First-principles data

Task: estimate the PBE result for tetragonal YSi2NbO8 [I-4, tetragonal] (remark: doubtful: it includes the strain energy of another functional's geometry).
Answer: formation energy per atom -2.80 eV atom⁻¹

Task: estimate the r2SCAN+rVV10 result for rhombohedral TiInO3 [R3c, rhombohedral] (remark: doubtful: it includes the strain energy of another functional's geometry).
Answer: formation energy per atom -2.47 eV atom⁻¹

Q: What does PET-MAD-S 1.6 (machine-learned potential) give for rhombohedral LiAc4HgGe2 [R-3m, rhombohedral]?
A: The formation energy per atom is -0.47 eV atom⁻¹.

Task: estimate the r2SCAN result for cubic SiGa [F-43m, cubic].
Answer: formation energy per atom 0.32 eV atom⁻¹

Task: estimate the optB88-vdW result for AuAgHg2 [Pmm2] (remark: doubtful: it includes the strain energy of another functional's geometry).
Answer: formation energy per atom 0.13 eV atom⁻¹

Q: What does PET-OMat-S (machine-learned potential) give for hexagonal Ni4ZnPb [P-6m2, hexagonal]?
A: The formation energy per atom is 0.11 eV atom⁻¹.

Measurements on Rb2WCl6 (Fm-3m) find a formation enthalpy of -1429 kJ/mol (single crystal, 298 K).
Task: estimate the SevenNet-l3i5 (machine-learned potential) result for cubic Rb2WCl6 [Fm-3m, cubic].
Answer: formation energy per atom -1.43 eV atom⁻¹

Q: What does PW91 give for a freestanding sheet of PtZrTiS6?
A: The formation energy per atom is -1.09 eV atom⁻¹.

As measured, TiO2 (phase not stated) has a formation enthalpy of -944.7 kJ/mol (298 K).
Q: What does rSCAN give for fluorite titanium(IV) oxide [Fm-3m, cubic]?
A: The formation energy per atom is -3.04 eV atom⁻¹.

Task: estimate the PBE result for tetragonal Co2Fe [I4/mmm, tetragonal].
Answer: formation energy per atom 0.02 eV atom⁻¹

Q: What does PBEsol give for monoclinic Bi5Sb3Te12 [Pm, monoclinic]?
A: The formation energy per atom is -0.13 eV atom⁻¹.

Q: What does PBE give for cubic Rb2YAuCl6 [Fm-3m, cubic]?
A: The formation energy per atom is -1.71 eV atom⁻¹.

Q: What does PBEsol give for tetragonal Pb2CdSn3Te6 [P4/mmm, tetragonal]?
A: The formation energy per atom is -0.31 eV atom⁻¹.

Task: estimate the PBEsol result for monoclinic ordered Zr0.25Ti1.75N [Cm, monoclinic].
Answer: formation energy per atom -1.45 eV atom⁻¹

Q: What does BLYP give for tetragonal ordered Sn0.2Si0.8C [I-4m2, tetragonal] (remark: doubtful: it includes the strain energy of another functional's geometry)?
A: The formation energy per atom is 0.06 eV atom⁻¹.

Q: What does PET-OMat-S (machine-learned potential) give for rhombohedral Fe2Co4CdSi [R-3m, rhombohedral]?
A: The formation energy per atom is -0.09 eV atom⁻¹.

Q: What does r2SCAN give for trigonal Pb3SiSe [P3m1, trigonal]?
A: The formation energy per atom is -0.02 eV atom⁻¹.

Task: estimate the PBE+U result for triclinic CsBe3FeF9 [P1, triclinic].
Answer: formation energy per atom -3.33 eV atom⁻¹

Task: estimate the PET-OMat-S (machine-learned potential) result for hexagonal Zr6BSnSi [P-6, hexagonal].
Answer: formation energy per atom -0.54 eV atom⁻¹

Task: estimate the LDA result for rhombohedral NaLiTa2Se6 [R3, rhombohedral].
Answer: formation energy per atom -0.75 eV atom⁻¹

Q: What does PBE give for Fe6GaBi [P-6m2] (spins ferromagnetic)?
A: The formation energy per atom is 0.15 eV atom⁻¹.

Q: What does LDA give for TiIrCoAl [Pmmm] (remark: doubtful: it includes the strain energy of another functional's geometry)?
A: The formation energy per atom is -0.75 eV atom⁻¹.

Q: What does PBE give for tetragonal Pb2TiSnO6 [I4mm, tetragonal] (remark: doubtful: it includes the strain energy of another functional's geometry)?
A: The formation energy per atom is -1.86 eV atom⁻¹.

Task: estimate the AM05 result for trigonal Ga3P2Sb [P3m1, trigonal].
Answer: formation energy per atom -0.24 eV atom⁻¹

Q: What does PBE+D3(BJ) give for monoclinic In8Te3Se3S2 [Pm, monoclinic]?
A: The formation energy per atom is -0.40 eV atom⁻¹.

Q: What does PBE+D3(BJ) give for trigonal ordered HfS1.5Se0.5 [P3m1, trigonal]?
A: The formation energy per atom is -1.40 eV atom⁻¹.

Task: estimate the MACE-MPA-0 (machine-learned potential) result for CrTaC2 [P4/mmm].
Answer: formation energy per atom -0.24 eV atom⁻¹

Q: What does PBE give for orthorhombic ordered Zr0.5Ti0.5Ge [Pmmn, orthorhombic]?
A: The formation energy per atom is -0.54 eV atom⁻¹.

Task: estimate the PBEsol result for trigonal Ga3PAsSb [P3m1, trigonal] (remark: doubtful: it includes the strain energy of another functional's geometry).
Answer: formation energy per atom -0.22 eV atom⁻¹

Task: estimate the PET-OMat-S (machine-learned potential) result for cubic Sr4SiIBr3 [P-43m, cubic].
Answer: formation energy per atom -1.35 eV atom⁻¹

Q: What does MACE-MPA-0 (machine-learned potential) give for monoclinic Te2TiO6 [P2_1/c, monoclinic]?
A: The formation energy per atom is -1.86 eV atom⁻¹.

Task: estimate the PBE result for tetragonal MgBi2O6 [P4_2/mnm, tetragonal].
Answer: formation energy per atom -1.15 eV atom⁻¹